Computed values

[RS-DDH] AlF₅Mn (Cmcm), Si_Al center, 1-in-6 replacement: total spin magnetic moment of the cell = 29 Bohr magnetons, highest spin moment of any atom = 4.655 Bohr magnetons
[DFT-PBEsol] M'-yttrium tantalate (P2/c), Na_Y center, 1-in-4 replacement: total spin magnetic moment of the cell = 1.995 Bohr magnetons, highest spin moment of any atom = 0.421 Bohr magnetons
[DFT (r2SCAN)] monoclinic gallium(III) selenide, Nb_Ga center (site 2 of 2), 1-in-12 replacement: total spin magnetic moment of the cell = 2 Bohr magnetons, highest spin moment of any atom = 1.222 Bohr magnetons
[TASK] zinc blende aluminum nitride, Co_Al center, 1-in-27 replacement: total spin magnetic moment of the cell = 4.002 Bohr magnetons, highest spin moment of any atom = 2.883 Bohr magnetons
[r²SCAN+D3(BJ)] AgGaSe2O8 (C2/m), V substituting for Se, 1 in 8: total spin magnetic moment of the cell = 1 Bohr magnetons, highest spin moment of any atom = 0.224 Bohr magnetons
[r²SCAN+rVV10] MoSTe, Sb_Mo center (8-fold site) in a sheet, 1-in-12 replacement: total spin magnetic moment of the cell = 1 Bohr magnetons, highest spin moment of any atom = 0.226 Bohr magnetons
[r²SCAN+D4] ordered GaTe₀.₂₅Se₀.₂₅S₀.₅, Sb_Se center in a sheet, 1-in-4 replacement: total spin magnetic moment of the cell = 1 Bohr magnetons, highest spin moment of any atom = 0.218 Bohr magnetons
[DFT (r2SCAN)] Ag₂S₄SnTi (Pmn2₁), Li_Sn center, 1-in-4 replacement (remark: doubtful: the moment doesn't fit the electron count, so bands are partly filled on this k-mesh): total spin magnetic moment of the cell = 0.619 Bohr magnetons, highest spin moment of any atom = 0.055 Bohr magnetons
[DSH] Al₃As₂Sb (P6₃mc), Sn_As center (site 1 of 2), 1-in-16 replacement (remark: doubtful: the k-mesh, or the interpolation on it, may be too coarse): total spin magnetic moment of the cell = 0.000 Bohr magnetons, highest spin moment of any atom = 0.000 Bohr magnetons
[DFT-PBEsol] α-lithium oxide, Se_Li center, 1-in-16 replacement: total spin magnetic moment of the cell = 0.906 Bohr magnetons, highest spin moment of any atom = 0.219 Bohr magnetons
[DFT-PBEsol] Mg₃Nb₆O₁₁ (P3̄m1), Rh_Mg center (4-fold site), 1-in-6 replacement: total spin magnetic moment of the cell = 2.999 Bohr magnetons, highest spin moment of any atom = 1.397 Bohr magnetons
[DFT (LDA)] Ag₂BGaO₄ (I4̄), Ni_Ag center (site 2 of 2), 12.5% Ni doping: total spin magnetic moment of the cell = 1.087 Bohr magnetons, highest spin moment of any atom = 0.995 Bohr magnetons